Calculated properties

RhScSrO₄ (Pnma, No. 62) was studied in DFT-r2SCAN, where its mean atomic volume equals 12.0 Å^3/atom.